Computed values

Task: estimate the ωB97X-D3(BJ) result for gaseous NbF4(NEtMe) (name: (ethylmethylamido)tetrafluoroniobium).
Answer: Nb partial atomic charge (Hirshfeld) 1.02 e, min. signed Hirshfeld charge on one F atom -0.28 e, highest q_Hirshfeld among the F atoms -0.27 e and net Hirshfeld charge on the ethylmethylamide ligand 0.07 e

Task: estimate the ωB97X-D3(BJ) result for gaseous Nb(O)H(OiPr)2⁻ (doublet, anion of: hydridodiisopropoxooxoniobium).
Answer: Nb partial atomic charge (Hirshfeld) 0.59 e, Hirshfeld charge of the lone O atom attached to the central Nb atom -0.54 e, Hirshfeld charge of the lone H atom attached to the central Nb atom -0.23 e, least positive Hirshfeld charge on one isopropoxo ligand -0.44 e, most positive Hirshfeld charge on one isopropoxo ligand -0.38 e and Hirshfeld spin on Nb 0.85